DFT-LDA predicts that Cd5 O1 Se4 in I-4m2, no. 119 has a CBM effective mass of 0.04 m₀.

GGA-PBEsol predicts that Hf1 Ni3 P4 Pd1 Ti2 in Pm, no. 6 has a lowest optical phonon frequency at Γ (imaginary shown as negative) of 121.1 cm-1.